First-principles data

When the gas-phase DI channel e⁻ + IrH₃ → 2e⁻ + IrH₂⁺ + H is calculated with PBE0-D3(BJ)//ωB97X-D3(BJ) (remark: not checked against measurements), the thermochemical threshold Eth(0 K) is 11.84 eV.
We ran CCSD(T)//ωB97X-D3(BJ) on the Br-loss channel forming TiBr⁻ in DEA to gaseous TiBr₂ (remark: not checked against measurements) and found that its thermochemical threshold Eth(0 K) is 3.14 eV.
We ran r²SCAN-D4//ωB97X-D3(BJ) on the gas-phase ion-pair formation e⁻ + Mo(iPrCp)H2 → Mo(iPrCp)H⁺ + H⁻ + e⁻ (remark: not checked against measurements; a ground state's spin is unsure) and found that its thermochemical threshold Eth(0 K) is 8.15 eV.
When the gas-phase dissociative ionization e⁻ + WCp(NO) → W(NO) + Cp⁺ + 2 e⁻ is calculated with ωB97M-V//ωB97X-D3(BJ) (remark: not checked against measurements; a ground state's spin is unsure; spin-contaminated), the thermochemical threshold Eth(0 K) is 12.67 eV.
When the gas-phase dissociative electron attachment e⁻ + SO(OH)2 → SO(OH) + OH⁻ (parent molecule: sulfurous acid) is calculated with PBE0-D3(BJ)//ωB97X-D3(BJ) (remark: not checked against measurements), the thermochemical threshold Eth(0 K) is 1.45 eV.
When the gas-phase DI channel e⁻ + PtBr(CO)₂ → 2e⁻ + Pt(CO)₂⁺ + Br is calculated with CCSD(T)//ωB97X-D3(BJ) (remark: not checked against measurements), the thermochemical threshold Eth(0 K) is 10.59 eV.
When the gas-phase dissociative ionization e⁻ + GaH(NMe3) → Ga(NMe3)⁺ + H + 2 e⁻ is calculated with r²SCAN-D4//ωB97X-D3(BJ) (remark: not checked against measurements), the thermochemical threshold Eth(0 K) is 7.67 eV.
We ran r²SCAN-D4//ωB97X-D3(BJ) on the gas-phase ion-pair formation e⁻ + SbOF → SbF⁺ + O⁻ + e⁻ (remark: not checked against measurements) and found that its thermochemical threshold Eth(0 K) is 11.98 eV.
When the gas-phase ion-pair formation e⁻ + GeMe3(CH2tBu) → GeMe2(CH2tBu)⁺ + CH3⁻ + e⁻ is calculated with r²SCAN-D4//ωB97X-D3(BJ) (remark: not checked against measurements), the thermochemical threshold Eth(0 K) is 9.32 eV.
We ran B2GP-PLYP-D3(BJ)//ωB97X-D3(BJ) on Br⁻ formation from gaseous LuBr₂ by electron-induced ion-pair dissociation, leaving LuBr⁺ (remark: not checked against measurements) and found that its thermochemical threshold Eth(0 K) is 7.50 eV.
When the gas-phase dissociative ionization e⁻ + MoOF2 → MoOF⁺ + F + 2 e⁻ is calculated with CCSD(T)//ωB97X-D3(BJ) (remark: not checked against measurements; some of this molecule's thresholds have a large triples correction), the thermochemical threshold Eth(0 K) is 14.04 eV.
We ran PBE0-D3(BJ)//ωB97X-D3(BJ) on the gas-phase dipolar dissociation GaCl₂(NC₄H₈) + e⁻ → GaCl₂⁻ + NC₄H₈⁺ (rearranged) + e⁻ (ligand: pyrrolidino) (remark: not checked against measurements) and found that its thermochemical threshold Eth(0 K) is 5.25 eV.